DFT results

Formula & System & Theory & Remark & Result \\
\hline
CHOH adsorbed on Ir(111) precovered with 2.9 PF3 per nm² & 1.03 nm² cell & RPBE//rev-vdW-DF2 & the same calculation in rev-vdW-DF2 missed its lab check on clean surfaces & formation energy E_f with respect to gaseous CH4, H2O and H2 1.61 eV; ΔE_ads relative to the clean surface (positive = weaker adsorption) 0.05 eV \\
CHN(CH)CHCHN adsorbed on Co/Si-terminated CoSi2(110) & - & RPBE//rev-vdW-DF2 & the same calculation in rev-vdW-DF2 missed its lab check & formation energy E_f with respect to gaseous CH4, NH3 and H2 7.47 eV \\
CHCC(ads) on Rh(100) & - & optB88-vdW//rev-vdW-DF2 & the same calculation in rev-vdW-DF2 missed its lab check & E_f (vs. CH4(g), H2(g)) 3.95 eV \\
COOH* on Ru(10-15) bearing 2.4 pre-adsorbed N,N′-dimethylacetamidinate (Me-amd) ligands per nm² & 1.69 nm² cell, Me-amd: N,N'-dimethylacetamidinate & rev-vdW-DF2 & this method missed its lab check on clean surfaces & formation energy E_f with respect to gaseous H2O, CH4 and H2 0.75 eV \\
aluminum substituting for gallium near the interface of amorphous Al2O3 on amorphous InGaZnO4 & 0.3 Å into the amorphous InGaZnO4 from interface 2, at a site bonded to 5 O, Fermi level at the VBM of amorphous InGaZnO4, against fcc Al and α-Ga & HSE06 & one site in one model; a hybrid's energy for a metal is a doubtful reference; not checked against measurements & formation energy (q = +1) -4.06 eV; formation energy (q = 0) -2.71 eV \\